First-principles data

At the DFT (PBE) level, orthorhombic Pd2AuAgLi2O4 (space group Pmm2, no. 25) (-1% (100) biaxial strain) (remark: doubtful: the gap is so narrow that the bands may be inverted) shows a hole mass (harmonic mean over directions) of 0.461 m_e.
According to DFT (PBEsol), cubic perovskite cesium magnesium fluoride (uniaxial strain ∥ [111]: +1.5%) (remark: doubtful) has a hole mass (harmonic mean over directions) of 1.255 m_e.
According to PW91, HfTiS2Se2 (space group C2) has a hole mass (harmonic mean over directions) of 0.931 m_e.
At the DFT (LDA) level, BaPbO3 (space group Imma) (-1% uniaxial strain along [100]) (remark: doubtful) shows a hole mass (harmonic mean over directions) of 1.539 m_e.
According to DFT (PBE), orthorhombic Ti3N2O3 (space group Cmc2_1, no. 36) (+1.6% (001) biaxial strain) (remark: doubtful) has a hole mass (harmonic mean over directions) of 1.760 m_e.
According to DFT (PBEsol), rhombohedral PbSrCe2O6 (space group R3, no. 146) (-2% (11-20) biaxial strain) has a hole mass (harmonic mean over directions) of 3.237 m_e, an energy relative to the unstrained cell of 6.078 meV/atom and a mean in-plane stress, positive in tension of -2.850 GPa.
At the DFT (PBEsol) level, GeSi5N8 (space group Pm) (+1.5% biaxial strain in the (001) plane) shows a hole mass (harmonic mean over directions) of 1.037 m_e, an energy relative to the unstrained cell of 6.398 meV/atom and a mean in-plane stress, positive in tension of 6.341 GPa.
At the DFT (r2SCAN) level, orthorhombic BiNaTe2 (space group Fdd2, no. 43) (remark: doubtful) shows a hole mass (harmonic mean over directions) of 0.384 m_e.